Computed values

| compound | symmetry | functional | volume-specific absorption cross-section σ_abs/V of a small sphere in H₂O (400–700 nm) [μm²/μm³] | volume-specific absorption cross-section σ_abs/V of a small sphere in H₂O (700–1350 nm) [μm²/μm³] |
|---|---|---|---|---|
| SnGa₃Ir₄Ca₂ | P4̄m2 | DFT-r2SCAN | 18 | 5.3 |
| molybdenum tetraphosphide | C2/c | DFT-r2SCAN | 6.7 | 1.4 |
| In₄Cu₂Sr₃ | C2/m | DFT-r2SCAN | 25 | 4.7 |
| Be₁₂Pt | I4/mmm | DFT-r2SCAN | 11 | 5.7 |
| NbNiRuRh | Pmmm | DFT-r2SCAN | 7.3 | 2.7 |
| YPdIn6 | P4/mmm | DFT-r2SCAN | 10 | 3.9 |
| RhPdTe₄ | P2/m | r²SCAN+rVV10 | 15 | 4.2 |
| Ga₈Pt₃Sr₃ | Immm | DFT-r2SCAN | 15 | 4.7 |